DFT results

formula  case  theory  remark  result
reaction Ni(CH3CH(CH2)CH3)(tmeda)Cl* → Ni(tmeda)Cl* + CH3CH(CH2)CH3* on Al/Ni-terminated NiAl(110)  tmeda: tetramethylethylenediamine  rev-vdW-DF2  this method missed its lab check  forward barrier Ea,fwd, referenced to the adsorbed reactant 1.10 eV
SiI3N(C(CH3)(NCH3))(CH3)* → SiI2N(C(CH3)(NCH3))(CH3)* + I* on Si-terminated RhSi(011) (MnP-type, b < a < c)  -  rev-vdW-DF2  this method missed its lab check; a lower, chelated state may have been missed  forward barrier Ea,fwd, referenced to the adsorbed reactant 0.00 eV
cleavage of NH* to H* + N* on Rh(111) with a preadsorbed C adlayer of areal density 4.0 nm⁻²  1.01 nm² cell  rev-vdW-DF2  this method missed its lab check on clean surfaces' barriers; the layer rearranges into a higher form than its reference, and a lower one may exist  forward barrier Ea,fwd, referenced to the adsorbed reactant 1.20 eV
the reaction CH2C(CH)CH2* → CH2CCH2* + CH* on Si-terminated tetragonal WSi2(112)  -  RPBE//rev-vdW-DF2  the barrier may be too low, as DFT didn't follow the whole path  forward barrier Ea,fwd, referenced to the adsorbed reactant 1.55 eV
surface decomposition of CH2CHCH* to CHCHCH* + H* on the Al termination of θ-CuAl2(001)  -  r2SCAN+rVV10//rev-vdW-DF2  the same calculation in rev-vdW-DF2 missed its lab check  forward barrier Ea,fwd, referenced to the adsorbed reactant 1.36 eV
elementary step Al(CH3)I* + * → AlI* + CH3* on Mo(111)  -  r2SCAN+rVV10//rev-vdW-DF2  the same calculation in rev-vdW-DF2 missed its lab check  forward barrier Ea,fwd, referenced to the adsorbed reactant 0.45 eV
reaction Ti(CH3CH(CH3)O)4* → Ti(CH3CH(CH3)O)3(CH3C(CH3)O)* + H* on Si-terminated C49-TiSi2(021) (axes a < c < b)  -  RPBE//rev-vdW-DF2  the reactant is unbound in this method, so this means little  forward barrier Ea,fwd, referenced to the adsorbed reactant 1.53 eV
reaction Ru(EtCp)(dmpd)* → Ru(CH3C(CH)CHC(CH2)CH3)(EtCp)* + H* on Ru(0001) precovered with 7.5 NH per nm²  1.59 nm² cell, dmpd: 2,4-dimethylpentadienyl  r2SCAN+rVV10//rev-vdW-DF2  the same calculation in rev-vdW-DF2 missed its lab check on clean surfaces' barriers  forward barrier Ea,fwd, referenced to the adsorbed reactant 0.48 eV
reaction Ta(Cp)* → Ta* + (Cp)* on Si-terminated TaSi2(10-12)  -  RPBE//rev-vdW-DF2  the saddle has no imaginary mode on a rigid slab; DFT didn't follow the whole path; the top lies below the separated reactants or products  forward barrier Ea,fwd, referenced to the adsorbed reactant 2.43 eV
loss of one H atom from adsorbed C2H5 to the Ir(211) surface, leaving CH3CH* and H*  -  rev-vdW-DF2  this method missed its lab check  forward barrier Ea,fwd, referenced to the adsorbed reactant 0.11 eV
surface reaction SiH3N(CH3)2(a) → SiH2N(CH3)2(a) + H(a) on the Si termination of TiSi(210) (unit cell axes b < c < a)  -  rev-vdW-DF2  this method missed its lab check  forward barrier Ea,fwd, referenced to the adsorbed reactant 0.08 eV; ETS relative to the gas-phase reactant -1.57 eV
loss of one H atom from adsorbed HN(CH3)2 to the Cu(111) surface, leaving N(CH3)2* and H*  -  r2SCAN+rVV10//rev-vdW-DF2  the same calculation in rev-vdW-DF2 missed its lab check  forward barrier Ea,fwd, referenced to the adsorbed reactant 1.63 eV; ETS relative to the gas-phase reactant 0.56 eV
fluorine loss from adsorbed SiFI (SiFI* → SiI* + F*) on the Ni/Si-terminated NiSi(010) slab with bulk axes b < a < c  -  r2SCAN+rVV10//rev-vdW-DF2  the same calculation in rev-vdW-DF2 missed its lab check; a much lower path may exist  forward barrier Ea,fwd, referenced to the adsorbed reactant 1.27 eV
splitting of surface-bound MoN(PF3) into surface-bound Mo(PF3) and one nitrogen adatom on the (001) face of beta-Mo2N terminated by molybdenum and nitrogen  -  r2SCAN+rVV10//rev-vdW-DF2  the same calculation in rev-vdW-DF2 missed its lab check  forward barrier Ea,fwd, referenced to the adsorbed reactant 0.85 eV
surface reaction SiH2N(CH3)2(a) → N(CH3)2(a) + SiH2(a) over Si-terminated PtSi(011) (axes b < a < c)  -  optB88-vdW//rev-vdW-DF2  the same calculation in rev-vdW-DF2 missed its lab check  forward barrier Ea,fwd, referenced to the adsorbed reactant 0.55 eV
loss of iodine to the surface, cyclo[C(CH2CH3)(SiI3)CHCHCHCH]* → cyclo[C(CH2CH3)(SiI2)CHCHCHCH]* + I*, on Ni-terminated δ-Ni2Si(100) (axes b < a < c)  -  r2SCAN+rVV10//rev-vdW-DF2  the same calculation in rev-vdW-DF2 missed its lab check  forward barrier Ea,fwd, referenced to the adsorbed reactant 0.42 eV; ETS relative to the gas-phase reactant -1.92 eV